Computed values

TaRhGe [No. 62], element: Ge; PBEsol, harmonic; minimum PBEsol ω_opt at Γ (< 0 if imaginary): 86 cm-1; highest Γ-point phonon frequency without LO-TO splitting (PBEsol): 293 cm-1; PBEsol-calculated frequency of the lowest-lying cell-doubling phonon (negative for an unstable mode): 57 cm-1; GGA-PBEsol frequency of the leading phonon instability (negative, 0 if absent): 0 cm-1; upper edge of the PBEsol phonon spectrum: 301 cm-1; ⟨ω_ph⟩ from PBEsol: 176 cm-1
LaRuSi3 [No. 107]; PBEsol, at 300 K with vibrations; finite-temperature volume V at 300 K (DFT-PBEsol, vibrations included): 17.87 Å^3/atom
K2BaGe2Te2O12 [No. 147]; vdW-DF-cx; volume per atom: 14.9 Å^3/atom
Cs2Te [No. 62]; HSE06+D3; computed minimum direct band gap: 2.79 eV; crystallographic density D_x: 4.75 g cm⁻³; formation energy ΔE_cp relative to the most competing phases: -157 meV atom⁻¹